ordered Mg0.4Zn0.6O in Imm2, #44, -1% (010) biaxial strain; PBEsol; electron effective mass 0.24 mₑ
ordered Hf0.5Zr0.5O2 in P21/m, #11, shear strain of +2.25% between the [100] and [010] directions; PBE; electron effective mass 0.91 mₑ